Calculated properties

| Crystal | Symmetry | Theory | Result |
|---|---|---|---|
| O6 Ra1 Sn1 Te1 | P312, no. 149 | r²SCAN | energy above the convex hull 0.0 meV/atom; cohesive energy Ec 4.60 eV per atom; crystal density 6.34 g/cm3; formation enthalpy with spin-orbit coupling -1.913 eV per atom |
| ZrVAl6 | P4/mmm | r²SCAN | shear modulus μ 102 GPa; elastic modulus 238 GPa; Poisson's ratio 0.16; crystal density 3.96 g/cm3; bulk modulus B 119 GPa; universal anisotropy factor AU 0.30 |
| Ag4 Mg1 Sc3 | P4/mmm, no. 123 | r²SCAN | width of the hyperbolic frequency range 0.00 eV; average interband ε₂ between 800 and 2500 nm 21 |
| Ga4 Mg3 Zn1 | C2/m, no. 12 | r²SCAN | electric field gradient Vzz at Zn -2.30 ×10²¹ V/m²; asymmetry parameter η of the Zn EFG tensor 0.30; Zn quadrupolar coupling constant CQ (absolute value) 6.80 MHz; highest nuclear quadrupole resonance frequency of zinc 2.00 MHz |
| Cr1 Ga1 In2 O6 | R3, no. 146 | r2SCAN+U | K0 193 GPa |
| Al1 Co1 Nb1 | Amm2, no. 38 | r²SCAN | mean Bader basin volume V_Bader of Nb 15.7 Å3; mean Bader basin volume V_Bader of Co 17.3 Å3; mean Bader basin volume V_Bader of Al 9.1 Å3 |
| C2 Ga1 Hf4 Sn1 | P-6m2, no. 187 | r²SCAN | shear modulus μ 106 GPa; elastic modulus 258 GPa; Poisson's ratio 0.21; crystal density 11.5 g/cm3; bulk modulus B 150 GPa; universal anisotropy factor AU 0.01 |
| La12ZnSn3 | P4/mmm | r²SCAN | average QTAIM charge of La 0.58 e; average QTAIM charge of Zn -1.44 e; average QTAIM charge of Sn -1.84 e |